First-principles data

crystal & symmetry & functional & average volume per atom [Å^3/atom] \\
\hline
PtNi$_6$Ge$_4$ & P3m1, #156 & PET-OMat-S (machine-learned potential) & 13.4 \\